Computed values

[CHGNet 0.3.0 (machine-learned potential)] HfZr2NbO8 (space group Pmm2): volume = 11.5 Å3/atom
[SevenNet-0 (machine-learned potential)] Co3BN3 (space group P4/mmm) (remark: not the ground state): lowest optical phonon frequency at Γ (imaginary shown as negative) = -284.3 cm-1
[HSE06 hybrid DFT] InGa2As3 (space group P63mc): theoretical direct band gap = 0.397 eV
[vdW-DF] ordered AlSe0.5S0.5 (space group P-6m2): electron band mass = 0.58 mₑ
[DFT-LDA] LaZn (space group Pm-3m): elastic constant C44 = 37.15 GPa, Poisson's ratio from the Hill-averaged bulk and shear moduli = 0.291, v_L (polycrystal) = 3.682 km s⁻¹, polycrystalline shear wave velocity = 1.998 km s⁻¹, elastic Debye temperature θ_D = 227.7 K
[r2SCAN meta-GGA] PtS2 (space group P-3m1) (remark: doubtful: the gap is so narrow that the bands may be crossed or inverted): theoretical VBM–CBM gap = 0.14 eV; vs lab value: band gap = 0.95 eV (layer-type structure)
[DFT (PBE)] Zr2TiC3 (space group P-3m1): density ρ = 6.080 g cm⁻³, average nearest-neighbor distance = 2.283 Å, a-axis lattice constant = 3.255 Å, length of lattice vector c = 7.928 Å, avg. NN distance at the Zr site (6 neighbors) = 2.328 Å
[PW91] Ba2La2MnO6 (space group I4/mmm), -0.5% uniaxial strain along [110] (remark: doubtful): density of states within about 0.4 eV of the Fermi energy = 0.193 states/eV per atom, spin polarization near the Fermi level = -27.42 %